First-principles data

According to r2SCAN, Sc2CoGaC (P4/mmm) has an Im ε_inter at ħω = 3 eV of 13 and an Im ε_inter at ħω = 5 eV of 7.5. According to r2SCAN, LuNiGe2 (Immm) has an Im ε_inter at ħω = 0.5 eV of 43, an Im ε_inter at ħω = 0.75 eV of 26, an Im ε_inter at ħω = 1 eV of 21, an Im ε_inter at ħω = 1.25 eV of 24, an Im ε_inter at ħω = 1.5 eV of 24 and an Im ε_inter at ħω = 2 eV of 20. At the r2SCAN level, MoCrB (Pnma) shows an Im ε_inter at ħω = 0.5 eV of 117, an Im ε_inter at ħω = 0.75 eV of 64, an Im ε_inter at ħω = 1 eV of 47, an Im ε_inter at ħω = 1.25 eV of 33, an Im ε_inter at ħω = 1.5 eV of 27 and an Im ε_inter at ħω = 2 eV of 24. At the r2SCAN level, SrCu2BSe4 (I-42m) shows an Im ε_inter at ħω = 0.5 eV of 24, an Im ε_inter at ħω = 0.75 eV of 12, an Im ε_inter at ħω = 1 eV of 3.7, an Im ε_inter at ħω = 1.25 eV of 3.1, an Im ε_inter at ħω = 1.5 eV of 2.3 and an Im ε_inter at ħω = 2 eV of 1.6. At the r2SCAN level, TiVS2 (Pmma) shows an Im ε_inter at ħω = 3 eV of 8.1 and an Im ε_inter at ħω = 5 eV of 5.8. According to r2SCAN, La4Ge2N (Cmce) has an Im ε_inter at ħω = 3 eV of 12 and an Im ε_inter at ħω = 5 eV of 7.4. According to r2SCAN, Ba2PdZn3Ga4 (P-4m2) has an Im ε_inter at ħω = 3 eV of 9.7 and an Im ε_inter at ħω = 5 eV of 5.7. According to r2SCAN, HfCuZn2 (Cmcm) has an Im ε_inter at ħω = 3 eV of 12 and an Im ε_inter at ħω = 5 eV of 8.4. At the r2SCAN level, CaZn (Pnma) shows an Im ε_inter at ħω = 3 eV of 3.1 and an Im ε_inter at ħω = 5 eV of 3.3. According to r2SCAN, CuAu5 (Amm2) has an Im ε_inter at ħω = 0.5 eV of 42, an Im ε_inter at ħω = 0.75 eV of 11, an Im ε_inter at ħω = 1 eV of 4.5, an Im ε_inter at ħω = 1.25 eV of 3.5, an Im ε_inter at ħω = 1.5 eV of 2.7 and an Im ε_inter at ħω = 2 eV of 7.0. At the r2SCAN level, CrNi6Rh (P-6m2) shows an Im ε_inter at ħω = 0.5 eV of 125, an Im ε_inter at ħω = 0.75 eV of 78, an Im ε_inter at ħω = 1 eV of 63, an Im ε_inter at ħω = 1.25 eV of 52, an Im ε_inter at ħω = 1.5 eV of 34 and an Im ε_inter at ħω = 2 eV of 26. At the r2SCAN+rVV10 level, La3Bi (Pm-3m) shows an Im ε_inter at ħω = 3 eV of 10 and an Im ε_inter at ħω = 5 eV of 8.1.